Calculated properties

| Crystal | Space group | Case | Theory | Remark | Result |
|---|---|---|---|---|---|
| ordered In0.5Ga0.5N | Cm | -4.5% uniaxial strain along [001], other dimensions held | PET-MAD-S 1.6 (machine-learned potential) | - | energy relative to the unstrained structure 23.54 meV per atom; σ_uniaxial (tensile > 0) -12.84 GPa |
| Cd7MgSe3Te5 | Cm | -0.5% uniaxial strain along [010] | PET-OMAD-S (machine-learned potential) | - | energy relative to the unstrained structure 0.085 meV per atom; σ_uniaxial (tensile > 0) -0.178 GPa |
| Cu2AgPt | R-3m | -1.6% uniaxial strain along [0001] | PET-OMAD-S (machine-learned potential) | - | energy relative to the unstrained structure 2.207 meV per atom; σ_uniaxial (tensile > 0) -3.192 GPa |
| perovskite ZnKF3 | Pm-3m | -0.75% uniaxial strain along [001] | GGA-PBE | - | energy relative to the unstrained structure 0.385 meV per atom; σ_uniaxial (tensile > 0) -0.720 GPa |
| Hf2N | P42/mnm | +2.25% biaxial strain in the (001) plane, other dimensions held | GGA-PBEsol | doubtful | energy relative to the unstrained structure 22.20 meV per atom |
| α-Zr | P63/mmc | +1% uniaxial strain along [0001] | EAM (force field) | - | energy relative to the unstrained structure 0.865 meV per atom; σ_uniaxial (tensile > 0) 1.201 GPa |
| MgZnO2 | P3m1 | +0.8% uniaxial strain along [0001] | GGA-PBE | - | energy relative to the unstrained structure 0.262 meV per atom; σ_uniaxial (tensile > 0) 0.969 GPa |
| TiO2-B | - | +3% biaxial strain in the (001) plane | LDA | - | energy relative to the unstrained structure 23.52 meV per atom; mean in-plane stress σ∥ (positive = tensile) 10.35 GPa |